Computed values

Within r²SCAN+rVV10, the (001) surface of CaAl(HPO4)(PO4)·2H2O (P21) is found to have an E_vac − E_VBM of 6.14 eV.

The (10-10) surface of eta-MgZn2 (P63/mmc) was studied in r2SCAN, where its surface energy per unit area equals 0.92 J/m².

Within r2SCAN, AlLiSi (F-43m) is found to have a theoretical E_gap of 0.31 eV.

Within G₀W₀@r²SCAN, Ca2GeO4 (Pnma) (atoms: as cut) is found to have a theoretical G₀W₀ quasiparticle band gap of 6.54 eV.

Within r2SCAN, FeLa4Si5O18 (Pm) is found to have an E_form of -3.13 eV atom⁻¹.

Pt3Pd2Nd (P6/mmm) was studied in r2SCAN, where its E_form equals -0.72 eV atom⁻¹.

W2MnLiO8 (C2/c) was studied in r²SCAN+U, where its shear modulus equals 55 GPa and its Young's modulus (Y) equals 144 GPa.

Co2CaGe2 (I4/mmm) was studied in r2SCAN, where its bulk modulus B equals 85 GPa.

Within RPBE, Ca2Zn15Al2 (R-3m) (remark: relaxed again to a volume 9% larger than its try's) is found to have an adsorption energy of atomic nitrogen at the GGA-RPBE level of 0.04 eV.

Within r²SCAN+U ΔSCF, scaled to measurement, Al3LaO6 (C2/c) is found to have an estimated position of the lowest-energy 4f–5d absorption of trivalent cerium of 3.93 eV.

CuNaO (I4/mmm) was studied in r²SCAN+U, where its E_form equals -1.16 eV atom⁻¹.

Ge_P in zinc blende InP was studied in r²SCAN+rVV10, against HSE06's band edges, where its acceptor ionisation energy (EA − EV) equals 0.24 eV, its min(ET − EV, EC − ET) for the deepest defect level equals 0.24 eV, its defect emission peak energy equals 1.07 eV and its classical energy barrier to non-radiative capture at the defect equals 2.65 eV.

Within HSE06, Y2MgSe4 (Fd-3m) is found to have a theoretical E_gap of 2.19 eV.

Al4Zr3C6 (R-3m) was studied in HSE06, where its theoretical E_gap equals 0.00 eV.

Within LDA, the (010) surface plane of CuGeSiP3 (Cm) is found to have a work function of 5.31 eV.

PdBa3As2 (R-3m) was studied in r2SCAN, where its volume equals 34.9 Å^3/atom.